First-principles data

At the DFT (r2SCAN) level, Ga6PNAs3Sb in Pm shows an energy of mixing from Ga6P2As3Sb and Ga6N2As3Sb in the Pmm2 structure of 14.32 meV/atom.